Computed values

orthorhombic RbCrF$_5$ (Pmc2$_1$, no. 26); r2SCAN+U; mass per unit volume: 3.59 g/cm^3; decomposition energy (negative if stable): -25 meV per atom
gamma-Nb$_5$Si$_3$; r2SCAN; mass per unit volume: 7.02 g/cm^3; decomposition energy (negative if stable): 107 meV per atom; E$_{coh}$ per atom: 6.39 eV/atom; total DOS at the Fermi energy: 0.51 per eV per atom; vs measured: density 7.05 g/cm³ (hexagonal, stabilized by carbon, nitrogen and boron)
tetragonal Ba$_8$Y$_4$CuMo$_3$O$_{24}$ (I4/m, no. 87); HSE06; mass per unit volume: 6.15 g/cm^3; decomposition energy (negative if stable): 30 meV per atom
MnC4H2N8·6H2O (P-1, triclinic); r2SCAN+rVV10; mass per unit volume: 1.75 g/cm^3; decomposition energy (negative if stable): 185 meV per atom; E$_{coh}$ per atom: 4.25 eV/atom
hexagonal Ba$_3$Ti$_3$O$_6$(BO$_3$)$_2$ (P$\bar{6}$2m, no. 189); r2SCAN; mass per unit volume: 4.99 g/cm^3; decomposition energy (negative if stable): 14 meV per atom; E$_{coh}$ per atom: 6.55 eV/atom
monoclinic Sm$_2$PdO$_4$ (P2$_1$/c, no. 14); r2SCANh; mass per unit volume: 8.09 g/cm^3; decomposition energy (negative if stable): 15 meV per atom
rhombohedral ordered Ba$_{0.5}$Sr$_{0.5}$O (R$\bar{3}$m, no. 166); r2SCAN+rVV10; mass per unit volume: 5.64 g/cm^3; decomposition energy (negative if stable): 22 meV per atom; E$_{coh}$ per atom: 5.38 eV/atom
ZnCoFe4O8 (F-43m); r2SCAN+U; mass per unit volume: 5.23 g/cm^3; decomposition energy (negative if stable): 6 meV per atom
trigonal Fe$_2$Co$_3$Ga (P$\bar{3}$m1, no. 164); r2SCAN; mass per unit volume: 8.69 g/cm^3; decomposition energy (negative if stable): 5 meV per atom; E$_{coh}$ per atom: 4.62 eV/atom; total DOS at the Fermi energy: 0.19 per eV per atom
CuMnGaSe3 (I-42d); r2SCAN+rVV10; mass per unit volume: 5.24 g/cm^3; decomposition energy (negative if stable): 17 meV per atom; E$_{coh}$ per atom: 3.79 eV/atom
β-Ga$_2$Se$_3$; r2SCAN; mass per unit volume: 4.95 g/cm^3; decomposition energy (negative if stable): -21 meV per atom; E$_{coh}$ per atom: 3.36 eV/atom; vs measured: Ga2Se3 (phase not stated): cohesive energy 3.37 eV per atom (heats of formation)
AgCdGaTe3 (Cm); r2SCAN+rVV10; mass per unit volume: 5.87 g/cm^3; decomposition energy (negative if stable): 21 meV per atom; E$_{coh}$ per atom: 2.84 eV/atom